With DFT-r2SCAN, we obtain for Li substituting for Bi in Bi2Si3O9 (space group P63/m) (1 in 4) a ΔE_sub of 2.72 eV.

With rVV10, we obtain for an ultrathin sheet of niobium selenide (Nb2Se3) (space group P3m1, #156) (3-layer stack) (remark: doubtful) a workfunction of 5.26 eV.

With GLLB-SC, we obtain for Sn8Te5S3 (space group Cm) a direction-averaged hole mass mh (harmonic mean) of 0.455 mₑ.

With vdW-DF3-opt1, we obtain for W replacing Ti (WTi) (next to 4 Co, 4 Ru and 6 Ti) in intermetallic Ti3RuCoCu (space group P4mm, #99) (1 in every 12 substituted) (remark: doubtful: it includes the strain energy of another functional's geometry) a ΔE_sub of 1.62 eV.

Calculations on intermetallic BaSrAu2Sn2 (space group Imm2, #44) with PET-MAD-S 1.6 (machine-learned potential) yield a Hill shear modulus of 22.34 GPa, a Young's modulus (Voigt–Reuss–Hill average) of 57.56 GPa, a highest Gamma-point phonon wavenumber of the calculated cell of 158.2 cm^-1, a νH of 0.288, a longitudinal sound velocity vl (polycrystalline) of 3.097 km s⁻¹ and an aggregate shear-wave velocity VS of 1.689 km s⁻¹.

Calculations on Gd replacing Ti (GdTi) in rock salt TiC (1 in every 16 substituted) with SevenNet-l3i5 (machine-learned potential) yield a ΔE_sub of 3.39 eV.

Calculations on a neutral Al vacancy (site 7 of 8) in TiW2MoAl12 (space group Pmm2) (32-atom cell) with DFT-PBEsol yield an average DOS within approximately ±0.4 eV of the Fermi level of 0.339 states/eV per atom.

With DFT-r2SCAN, we obtain for Au replacing Pt (AuPt) in intermetallic TiCo2Pt (space group P4/mmm, #123) (x_Au = 25%) (remark: doubtful: the cells may be in different spin or electronic states, so their differences needn't come from the stated change) a per-atom volume change ΔV/V0 of 4.269 %.

Calculations on Sc replacing Ta (ScTa) in A15 Ta3Au (x_Sc = 8.33%) with DFT-PBEsol yield an average DOS within approximately ±0.4 eV of the Fermi level of 0.973 states/eV per atom.

With DFT-PBEsol, we obtain for a (001)-oriented surface of sodium thallium iodide (Na4TlI5) (space group Immm, #71) (slab thickness = 11.5 Å) a surface energy σ of 0.24 J/m².

Calculations on a neutral W vacancy defect (VW) (site 1 of 2) in intermetallic W2Ru3Ir3 (space group Pm, #6) (32-atom supercell, elemental reference states) with r2SCAN+D3(BJ)-ATM (remark: doubtful: it includes the strain energy of another functional's geometry) yield a defect formation energy of 4.60 eV.

Calculations on intermetallic Co2PtNiAl2 (space group P4mm, #99) with MACE-MPA-0 (machine-learned potential) yield a Hill shear modulus of 77.53 GPa, a Young's modulus (Voigt–Reuss–Hill average) of 204.4 GPa, a c11 of 240.4 GPa, a c12 of 140.5 GPa, a c13 of 173.1 GPa and a c33 of 241.4 GPa.